## (11-20) La3GeS2 surface (P-3m1, trigonal), d_slab = 8.5 Å
HSE06 hybrid DFT results
remark: doubtful: it includes the strain energy of another functional's geometry
surface formation energy: 1.06 J/m²

## Nb4W2RuCu (R-3m, rhombohedral), Ta(W) defect, 1 in every 8 substituted
optB88-vdW results
remark: doubtful: it includes the strain energy of another functional's geometry
energy of substitution: 0.06 eV